DFT results

| Crystal | Space group | Case | Functional | Remark | Result |
|---|---|---|---|---|---|
| Ga2SeS | - | free-standing 2D crystal | r²SCAN | - | frequency of the lowest Γ-point optical mode (negative values denote imaginary frequencies) 64.33 cm-1 |
| Ti4Hf2C5 | R-3m | - | PET-OMat-S (machine-learned potential) | - | frequency of the lowest Γ-point optical mode (negative values denote imaginary frequencies) 91.37 cm-1 |
| AlB5N4P2 | Amm2 | - | MACE-MPA-0+D3(BJ) (machine-learned potential) | - | frequency of the lowest Γ-point optical mode (negative values denote imaginary frequencies) -187.8 cm-1 |
| GaAlSb2 | P3m1 | - | PBE+D3(BJ) | - | frequency of the lowest Γ-point optical mode (negative values denote imaginary frequencies) 39.46 cm-1 |
| Cs2IBr | Fm-3m | -0.8% biaxial strain in the (001) plane | GGA-PBEsol | - | frequency of the lowest Γ-point optical mode (negative values denote imaginary frequencies) 53.37 cm-1; relative permittivity ε_r (electronic contribution, averaged over directions) 3.345 |
| BeCd2HgSe4 | Pmm2 | - | LDA | doubtful | frequency of the lowest Γ-point optical mode (negative values denote imaginary frequencies) 14.96 cm-1 |
| SnSi4C5 | R3m | under an applied pressure of 9 GPa | GFN1-xTB (tight binding) | - | frequency of the lowest Γ-point optical mode (negative values denote imaginary frequencies) 85.75 cm-1 |
| hcp Fe | P63/mmc | - | EAM (force field) | - | frequency of the lowest Γ-point optical mode (negative values denote imaginary frequencies) 99.52 cm-1 |